Calculated properties

compound; space group; system; functional; remark; formation energy [eV/atom]; experiment
orthorhombic PdNiCo₆Fe₆; No. 38; -; BEEF-vdW; doubtful: it includes the strain energy of another functional's geometry; 0.03; -
YBi2ScO6; P1; -; SevenNet-0 (machine-learned potential); -; -2.40; -
Cu2AlGaSe2Te2; C2; -; HSE06; -; -0.58; -
tetragonal Ga₂PdRhLa; No. 129; -; vdW-DF3-opt2; doubtful: it includes the strain energy of another functional's geometry; -0.84; -
tetragonal In₃Ni; No. 136; -; PBEsol; -; -0.09; -
trigonal MoVC; No. 156; -; r2SCAN; -; -0.39; -
trigonal Sn₆Cu₅Au; No. 162; -; BLYP; doubtful: it includes the strain energy of another functional's geometry; 0.18; -
orthorhombic GeSSe; No. 25; 2D slab, 1-layer; LDA; -; -0.20; -
RuCuZn2; R-3m; -; SevenNet-l3i5 (machine-learned potential); -; 0.00; -
TlCl3; C2/m; -; LDA; doubtful: it includes the strain energy of another functional's geometry; -0.85; formation enthalpy = -315 kJ/mol, or -0.816 eV/atom (monoclinic, 298 K)
monoclinic Ni₂TaS₃; No. 11; -; MS-PBEl; doubtful: it includes the strain energy of another functional's geometry; -0.56; -
orthorhombic Ni₅Ru; No. 59; -; r2SCAN; -; 0.06; -
MnFe3Co2; Cmmm; -; HSE06; doubtful: it includes the strain energy of another functional's geometry; -0.08; -
tetragonal Ru₃VSi₂; No. 123; -; HSE06; doubtful: it includes the strain energy of another functional's geometry; -0.76; -
Y4ScS4; I4/m; -; r2SCAN; -; -2.00; -
monoclinic Ti₂Ag₃LiCs₄Te₈; No. 5; -; r2SCAN; doubtful: it includes the strain energy of another functional's geometry; -0.97; -
orthorhombic Sb₃AsS₆; No. 26; -; HSE06+D3(BJ); doubtful: it includes the strain energy of another functional's geometry; -0.30; -
triclinic BiSb₃P₄S₄; No. 1; -; r2SCAN+D3(BJ); -; -0.10; -
monoclinic ordered YTa₀.₅Nb₀.₅O₄; No. 5; -; HSE06; -; -3.41; -
hexagonal Li₂Ba₂SbBi; No. 187; -; r2SCAN+D4; doubtful: it includes the strain energy of another functional's geometry; -1.07; -
Ti8In2C3N3; P-3m1; -; rev-vdW-DF2; doubtful: it includes the strain energy of another functional's geometry; -1.23; -
orthorhombic Bi₃LiO₄At₂; No. 38; -; HSE06; -; -1.23; -
rhombohedral ordered In₀.₂₅Ga₀.₇₅P₀.₇₅As₀.₂₅; No. 160; -; SevenNet-l3i5 (machine-learned potential); -; -0.32; -
orthorhombic Sn₂In₃Ca₃; No. 63; -; PBEsol; -; -0.49; -